Calculated properties

When monolayer SnSe2 on Cu(111) is calculated with r2SCAN+rVV10, the energy per unit area to separate the interface into unrelaxed slabs is 1.81 J/m², the height of the monolayer above the substrate surface is 2.06 Å, the contact work function is 4.96 eV and the vacuum level with the sheet relative to that without it is 0.0514 eV.